DFT results

Compound, Space group, System, Functional, Remark, Result
corundum (aluminum(III) oxide), -, "O_i–Cl_O complex, charge 0, spin 1/2, about C1 symmetry, nucleus: O with 4 Al at 1.78 to 2.03 Å, 2.2 Å from the atom with the most spin", DFT-HSE06, this charge is never the stable one, "a_iso(¹⁷O) -23.5 MHz; axial component of the ¹⁷O hyperfine tensor, (A∥ − A_iso)/2 -6.01 MHz; e²qQ/h for ¹⁷O 1.95 MHz; asymmetry of the EFG tensor 0.83; atomic spin population (Voronoi partitioning) 0.032 electrons; PAW-sphere s spin population of the atom 0.003 electrons"
periclase (magnesium monoxide), -, "Li_Mg–B_Mg complex, charge -1, spin 1/2, about Cs symmetry, nucleus: O with 5 Mg at 1.96 to 2.05 Å, 2.8 Å from the atom with the most spin, mean of 2 alike", DFT-HSE06, -, "a_iso(¹⁷O) -40.3 MHz; axial component of the ¹⁷O hyperfine tensor, (A∥ − A_iso)/2 -4.16 MHz; e²qQ/h for ¹⁷O 1.66 MHz; asymmetry of the EFG tensor 0.11; atomic spin population (Voronoi partitioning) 0.039 electrons; PAW-sphere s spin population of the atom 0.004 electrons"
zircon-type hafnium(IV) silicate, -, "Si_Hf–B_Si complex, charge -2, spin 1/2, about Cs symmetry, nucleus: O with 1 Si at 1.63 Å and 2 Hf at 2.08 to 2.34 Å, 4.71 Å from the atom with the most spin", PBEsol on HSE06 geometries, -, "a_iso(¹⁷O) -10.6 MHz; axial component of the ¹⁷O hyperfine tensor, (A∥ − A_iso)/2 -1.18 MHz; e²qQ/h for ¹⁷O -2.61 MHz; atomic spin population (Voronoi partitioning) 0.008 electrons"
wurtzite zinc monoxide, -, "Sn_Zn–Mg_Zn complex, charge +1, spin 1/2, about Cs symmetry, nucleus: O with 1 Sn at 2.02 Å and 3 Zn at 2.04 to 2.05 Å, 2.02 Å from the atom with the most spin, mean of 2 alike", DD-PBE0 on HSE06 geometries, probably depends on the cell's size, "a_iso(¹⁷O) -138 MHz; axial component of the ¹⁷O hyperfine tensor, (A∥ − A_iso)/2 -10.5 MHz; e²qQ/h for ¹⁷O -2.65 MHz; atomic spin population (Voronoi partitioning) 0.080 electrons"
cubic yttrium sesquioxide, Ia-3, "Va_O–Ge_Y complex, charge 0, spin 1/2, on the Y site with 6 O at a mean 2.28 Å, about C1 symmetry, nucleus: O with 1 Ge at 1.92 Å and 3 Y at 2.32 to 2.43 Å, 1.92 Å from the atom with the most spin", DD-PBE0 on HSE06 geometries, this charge is never the stable one, "a_iso(¹⁷O) -10.9 MHz; axial component of the ¹⁷O hyperfine tensor, (A∥ − A_iso)/2 -7.75 MHz; e²qQ/h for ¹⁷O -3.09 MHz; atomic spin population (Voronoi partitioning) 0.043 electrons"
monoclinic hafnium(IV) oxide, P21/c, "Va_O–Ba_Hf complex, charge -1, spin 1/2, on the O site with 3 Hf at a mean 2.08 Å, about C1 symmetry, nucleus: O with 4 Hf at 2.17 to 2.27 Å, 2.19 Å from the atom with the most spin", DFT-HSE06, -, "a_iso(¹⁷O) -26.3 MHz; axial component of the ¹⁷O hyperfine tensor, (A∥ − A_iso)/2 -6.13 MHz; e²qQ/h for ¹⁷O 0.47 MHz; asymmetry of the EFG tensor 0.46; atomic spin population (Voronoi partitioning) 0.100 electrons; PAW-sphere s spin population of the atom 0.003 electrons"
low quartz (silicon(IV) oxide), -, "Cu_i–Hf_Si complex, charge 0, spin 1/2, about C1 symmetry, nucleus: O with 2 Si at 1.63 to 1.64 Å and 1 Cu at 2.17 Å, 2.17 Å from the atom with the most spin", PBEsol on HSE06 geometries, this charge is never the stable one, "a_iso(¹⁷O) -34.0 MHz; axial component of the ¹⁷O hyperfine tensor, (A∥ − A_iso)/2 -2.56 MHz; e²qQ/h for ¹⁷O -4.80 MHz; atomic spin population (Voronoi partitioning) 0.024 electrons"
monoclinic zirconium(IV) oxide, P21/c, "Sc_Zr–Nb_Zr complex, charge -1, spin 1/2, about C1 symmetry, nucleus: O with 1 Nb at 2.13 Å and 3 Zr at 2.16 to 2.28 Å, 2.13 Å from the atom with the most spin", DFT-HSE06, -, "a_iso(¹⁷O) 1.61 MHz; axial component of the ¹⁷O hyperfine tensor, (A∥ − A_iso)/2 -2.54 MHz; atomic spin population (Voronoi partitioning) 0.023 electrons; p-orbital spin population in the atom's PAW sphere 0.001 electrons"
sinoite (disilicon dinitride oxide), -, "N_O–Al_Si complex, charge 0, spin 1, about C1 symmetry, nucleus: O with 2 Si at 1.62 to 1.63 Å, 5.16 Å from the atom with the most spin", r²SCAN on HSE06 geometries, in a test radical the isotropic part was over 25% off the all-electron value, "a_iso(¹⁷O) -1.66 MHz; axial component of the ¹⁷O hyperfine tensor, (A∥ − A_iso)/2 -0.33 MHz"
hexagonal La2O3, P-3m1, "Bi on La's site, charge +1, spin 1/2, about C3v symmetry, nucleus: O with 5 La at 2.53 to 2.77 Å, 3.15 Å from the atom with the most spin, mean of 3 alike", DD-PBE0 on HSE06 geometries, this charge is never the stable one, "a_iso(¹⁷O) -8.67 MHz; axial component of the ¹⁷O hyperfine tensor, (A∥ − A_iso)/2 -9.54 MHz; e²qQ/h for ¹⁷O -1.07 MHz; atomic spin population (Voronoi partitioning) 0.059 electrons"
monoclinic gallium sesquioxide, -, "Li_Ga–Fe_Ga complex, charge -1, spin 2, on the Ga site with 4 O at a mean 1.84 Å and the Ga site with 6 O at a mean 2.00 Å, about C1 symmetry, nucleus: O with 3 Ga at 1.86 to 2.07 Å and 1 Fe at 2.12 Å, 2.12 Å from the atom with the most spin", r²SCAN on HSE06 geometries, in a test radical the isotropic part was over 25% off the all-electron value, "a_iso(¹⁷O) -11.7 MHz; axial component of the ¹⁷O hyperfine tensor, (A∥ − A_iso)/2 -2.90 MHz"
InGaZnO4, P2/m, "W on In's site, Ga and Zn ordered in rows, charge +1, spin 1, on the In site with 6 O at a mean 2.19 Å, about C2h symmetry, nucleus: O with 1 Ga at 1.96 Å and 3 In at 2.19 to 2.23 Å, 3.94 Å from the atom with the most spin, mean of 4 alike", PBEsol on HSE06 geometries, sensitive to the k-mesh, "a_iso(¹⁷O) -7.00 MHz; axial component of the ¹⁷O hyperfine tensor, (A∥ − A_iso)/2 -0.70 MHz; e²qQ/h for ¹⁷O -1.38 MHz; atomic spin population (Voronoi partitioning) 0.009 electrons"
rutile germanium(IV) oxide, -, "Cu_Ge center, charge +1, spin 2, about C2v symmetry, nucleus: O with 3 Ge at 1.86 to 1.93 Å, 4.45 Å from the atom with the most spin, mean of 4 alike", r²SCAN on HSE06 geometries, not a gapped ground state in this method; in a test radical the isotropic part was over 25% off the all-electron value, "a_iso(¹⁷O) -1.53 MHz; axial component of the ¹⁷O hyperfine tensor, (A∥ − A_iso)/2 -2.00 MHz"
rutile TiO2, P42/mnm, "Mg on Ti's site next to interstitial H, charge 0, spin 1/2, about C1 symmetry, nucleus: O with 3 Ti at 1.92 to 2.01 Å, 2.69 Å from the atom with the most spin", PBEsol on HSE06 geometries, this charge is never the stable one, "a_iso(¹⁷O) -2.99 MHz; axial component of the ¹⁷O hyperfine tensor, (A∥ − A_iso)/2 -6.73 MHz; e²qQ/h for ¹⁷O 1.04 MHz; atomic spin population (Voronoi partitioning) 0.042 electrons"
tetragonal SrTiO3, I4/mcm, "Mn on Ti's site, charge 0, spin 3/2, about C1 symmetry, nucleus: O with 1 Ti at 1.91 Å, 1 Mn at 1.96 Å and 3 Sr at 2.68 to 2.77 Å, 1.96 Å from the atom with the most spin", PBEsol on HSE06 geometries, some of the distortion may be the host's own; its structure isn't quite that of the measured centre, "a_iso(¹⁷O) 0.68 MHz; axial component of the ¹⁷O hyperfine tensor, (A∥ − A_iso)/2 1.49 MHz; e²qQ/h for ¹⁷O -2.97 MHz; atomic spin population (Voronoi partitioning) 0.022 electrons"
ordered Hf0.5Zr0.5O2, Pc, "Ti_Hf–Al_Zr complex, polar orthorhombic phase, Hf and Zr in alternate (001) planes, charge -2, spin 1/2, about C1 symmetry, nucleus: O with 1 Ti at 2.03 Å, 1 Zr at 2.06 Å and 1 Hf at 2.11 Å, 2.03 Å from the atom with the most spin", DD-PBE0 on HSE06 geometries, -, "a_iso(¹⁷O) 4.22 MHz; axial component of the ¹⁷O hyperfine tensor, (A∥ − A_iso)/2 -1.72 MHz; e²qQ/h for ¹⁷O 1.76 MHz; atomic spin population (Voronoi partitioning) 0.011 electrons"
c-diindium trioxide, -, "Ti_In–C_O complex, charge +2, spin 1/2, on the In site with 6 O at a mean 2.19 Å, about C1 symmetry, nucleus: O with 4 In at 2.11 to 2.25 Å, 3.45 Å from the atom with the most spin", DD-PBE0 on HSE06 geometries, -, "a_iso(¹⁷O) -9.94 MHz; axial component of the ¹⁷O hyperfine tensor, (A∥ − A_iso)/2 -3.78 MHz; e²qQ/h for ¹⁷O 1.79 MHz; atomic spin population (Voronoi partitioning) 0.024 electrons"
zirconium(IV) silicate, I41/amd, "H_i–La_Zr complex, charge +2, spin 1, about C1 symmetry, nucleus: O with 1 Si at 1.64 Å and 2 Zr at 2.15 to 2.79 Å, with the most spin", PBEsol on HSE06 geometries, the defect's images may have set the spin's place, "a_iso(¹⁷O) -8.96 MHz; axial component of the ¹⁷O hyperfine tensor, (A∥ − A_iso)/2 -34.0 MHz; e²qQ/h for ¹⁷O -6.81 MHz; atomic spin population (Voronoi partitioning) 0.431 electrons"